Ta3Ru5B2 in P4/mbm (-1.2% uniaxial strain along [110]) was studied in PBE (remark: doubtful: the k-mesh, or the interpolation on it, may be too coarse), where its mean atomic volume equals 13 A^3/atom.
Within r2SCAN, Nb5Mn5Si6 in P31m (at 4 GPa) is found to have an electronic density of states near the Fermi level (within about 0.4 eV) of 0.534 states/eV per atom, a spin polarization near E_F of -5.38 % and a maximum local spin moment of 3.508 Bohr magnetons.
Tl2CoVF7 in Imma was studied in PBE+U, where its maximum local spin moment equals 2.810 Bohr magnetons.
Within rev-vdW-DF2, BeAg2SiC2 in P-6m2 is found to have an a-axis lattice constant of 3.095 Å, a c of 9.268 Å, a density ρ of 5.979 g/cm3 and an average nearest-neighbor distance ⟨d_NN⟩ of 2.060 Å.
LiGeTaO5 in C2/c (+2.4% uniaxial strain along [010], other dimensions held) was studied in HSE06@PBE, where its calculated energy gap equals 5.7 eV.
LaGa2 in P6/mmm (+1.5% biaxial strain in the (0001) plane, other dimensions held) was studied in PBEsol, where its frequency of the lowest Γ-point optical mode (negative values denote imaginary frequencies) equals 44.51 cm-1.
Within PBEsol, GeSiCSn in Cm (at 10 GPa) is found to have a calculated energy gap of 0.0 eV.
Within LDA, Ti in Im-3m is found to have an electronic density of states near the Fermi level (within about 0.2 eV) of 2.004 states/eV per atom, a ⟨v_F⟩ of 3.270 10⁵ m/s and a ΔE vs. FCC of 37.98 meV atom⁻¹.
Within GFN1-xTB (tight binding), ordered Sn0.125Si0.875C in P3m1 is found to have an electron band mass of 0.73 m0.
Within r2SCAN, TiMo2NbO8 in C2/m (remark: not the ground state) is found to have an electronic density of states near the Fermi level (within about 0.4 eV) of 0.340 states/eV per atom, a spin polarization near E_F of 44.77 % and a maximum local spin moment of 1.519 Bohr magnetons.
Within PBE, NiCoO2 in R-3m (on the lattice of PtCoO2) (remark: doubtful) is found to have an electronic density of states near the Fermi level (within about 0.2 eV) of 0.719 states/eV per atom and a spin polarization near E_F of -18.23 %.
Within HSE06, rock-salt indium nitride in Fm-3m (on the lattice of ScN) is found to have a calculated min. direct gap of 3.246 eV. When unstrained InN (wurtzite, P63mc) is measured, the band gap is 0.69 eV (0 K).
ordered Hf0.5Zr0.5O2 in P-4m2 was studied in optB86b-vdW, where its calculated energy gap equals 4.2 eV.
Within r2SCAN+rVV10, HfVO4 in Cmmm (+1.6% uniaxial strain along [100]) is found to have a maximum local spin moment of 1.015 Bohr magnetons.
Within MACE-MPA-0 (machine-learned potential), Zr2MoWSi8 in C222 is found to have a mean atomic volume of 15 A^3/atom.
Within PBEsol, zircon-type thorium germanate (-3% uniaxial strain along [100]) is found to have an E_strain of 10.66 meV atom⁻¹ and a tension-positive uniaxial stress of -8.149 GPa.
Within r2SCAN+D3(BJ), YOs4Sb12 in Im-3 is found to have a mean atomic volume of 24 A^3/atom.
Co3NiCu3Zn in P-6m2 was studied in LAK, where its electronic density of states near the Fermi level (within about 0.2 eV) equals 0.677 states/eV per atom, its spin polarization near E_F equals -54.31 % and its maximum local spin moment equals 1.979 Bohr magnetons.
Within PBE, GeYSb3Te7 in P3m1 is found to have a calculated energy gap of 0.4 eV.
NaInFe4O8 in F-43m was studied in MACE-MPA-0 (machine-learned potential) (remark: not the ground state), where its Voigt–Reuss–Hill shear modulus equals 49.56 GPa, its modulus of elasticity (Hill average) equals 131.5 GPa, its elastic tensor component C11 equals 164.1 GPa, its elastic tensor component C12 equals 106.9 GPa and its elastic tensor component C44 equals 71.62 GPa.
Within SevenNet-0 (machine-learned potential), Sr3PbF8 in Pm-3m is found to have a formation energy of -3.5 eV/atom.
Within PBE, Pt2AgCu5 in Cmmm (+1.5% biaxial strain in the (010) plane) is found to have a mean atomic volume of 14 A^3/atom.
Within r2SCAN, TiWO5 in Pmn21 (+4.5% shear strain between [010] and [001]) is found to have a calculated min. direct gap of 1.814 eV.
Within PBEsol, Sc4InN5 in R-3m (+3% biaxial strain in the (0001) plane) is found to have a mean atomic volume of 12 A^3/atom.
BaGdSi4 in Immm (-1% biaxial strain in the (010) plane) was studied in PBEsol, where its electronic density of states near the Fermi level (within about 0.2 eV) equals 0.498 states/eV per atom, its spin polarization near E_F equals -15.52 %, its maximum local spin moment equals 6.751 Bohr magnetons, its E_strain equals 2.101 meV atom⁻¹ and its average of the two in-plane principal stresses (tension taken as positive) equals -1.494 GPa.
Ga5AlN4P2 in Cm (-1% biaxial strain in the (001) plane) was studied in PBE, where its d_max from Ga to its first coordination shell equals 2.323 Å and its ε_zz (z normal to the (001) plane) equals 0.723 %.
Within PET-OMAD-S (machine-learned potential), GaBN2 in P-4m2 is found to have a mean atomic volume of 8 A^3/atom.
α-boron (-3% uniaxial strain along [1-100]) was studied in PBEsol (remark: without LO-TO splitting), where its highest Γ-point phonon frequency equals 1196 cm-1.
Within PBEsol, HgMg3S2Se2 in Pmm2 is found to have an electron band mass of 0.18 m0.
Within PBE, EuSnN2 in P3m1 (+1.6% biaxial strain in the (0001) plane) is found to have a ⟨v_F⟩ of 0.885 10⁵ m/s, a maximum local spin moment of 6.318 Bohr magnetons, an E_strain of 2.704 meV atom⁻¹ and an average of the two in-plane principal stresses (tension taken as positive) of 1.587 GPa.
Within PBE+D3(BJ), an isolated sheet of ordered In0.75Ga0.25Te is found to have an ionization potential (IP) of 5.4 eV.
Within PBE+D4, β-sodium disulfide (-1% uniaxial strain along [0001]) is found to have an E_strain of 0.343 meV atom⁻¹ and a tension-positive uniaxial stress of -0.490 GPa.